r2SCAN+U gives a double perovskite CaFeO6Ti2(100) slab (outermost layer 3 O, subsurface O, from the bulk band edges) a valence band maximum below the vacuum level of 5.44 eV. r2SCAN with HSE06 band edges predicts that a missing Si atom in Ag2MgS4Si (space group I-4) (remark: further charges may be stable) has a number of unpaired electrons (q = +2) of 0.00, a number of unpaired electrons (q = +1) of 1, a number of unpaired electrons (q = 0) of 0.00, a number of unpaired electrons (q = -2) of 0.00, a number of unpaired electrons (q = -3) of 1 and a number of unpaired electrons (q = -4) of 0.00. HSE06 gives Si on the Zr site next to Mg on the Zr site in baddeleyite (O2Zr) (remark: the host may rearrange around Mg_Zr–Si_Zr(0)) a spin magnetic moment in the 0 charge state of 0 Bohr magnetons. r2SCAN predicts that MgRu2O6 (space group P42/mnm) has a shortest Ru–O bond length of 1.91 Å and a shortest Mg–O bond length of 2.05 Å. r2SCAN gives the (001) surface plane of Ag3Sn intermetallic (space group I4/mmm) (outermost layer AgSn, subsurface 2 Ag) a work function φ of 4.45 eV. r2SCAN predicts that an Ag3F8Se(001) slab (space group C222) (outermost layer AgF2, subsurface Ag and, on the other side, outermost layer Ag, subsurface 2 F) has a directionally averaged mean tensile surface stress f of -0.4 N/m. HSE06 gives Sn on the Sb site in aluminum antimonide AlSb (space group F-43m) (remark: further charges may be stable) an emission linewidth at 300 K for electron capture by the 0 charge state of 0.26 eV. r2SCAN with HSE06 band edges gives Sn on Sr's site in Ruddlesden-Popper Sr2SnO4 (space group I4/mmm) (remark: further charges may be stable) an emission FWHM at 300 K for hole capture in charge state +1 of 0.69 eV.